Simulation summary

formula	case	functional	remark	Pt 4f7/2 BE (vs. E_F, one-point calibration to experiment) [eV]	E_B(Pt 4f7/2) − E_B(substrate Pt 4f7/2) [eV]
bare Pt(111)	surface Pt atom (bonded to 9 Pt, and to Si of the adsorbate; 0.2 Å above the adsorbate-free surface's top heavy atom; one of 2 alike) beside the adsorbed product of the step SiMe3* → SiMe2* + Me* (earlier: SiMe3(NMe2) dissociates at its bond to NMe2), coverage 0.94 per nm²	RPBE ΔSCF on r2SCAN+rVV10 geometries	its lab check passed, but had no case like this; the program warned about the relaxation's electronic state; the product may have lower forms	71.34	0.28